Formula; Space group; Functional; Calculated least direct gap [eV]
K2CuP; #63; DFT-HSE06; 1.99